Simulation summary

Q: What does rev-vdW-DF2 give for the band of the Si-O stretch of OH bonded to Hf and Si (one mode per cell) at the reacting site before the step (O)2HfCl2* + H2O → (O)2HfCl(OH)* + HCl (earlier: HfCl4 binds at O-H and loses Cl as HCl, then the grafted group loses Cl as HCl to another O-H) on amorphous SiO2 slab bearing 4.1 OH per square nanometer of surface (1.5 nm² cell) (remark: one small patch, and a learned potential made the glass)?
A: The mean bond distance of the stretching bonds is 1.696 angstrom.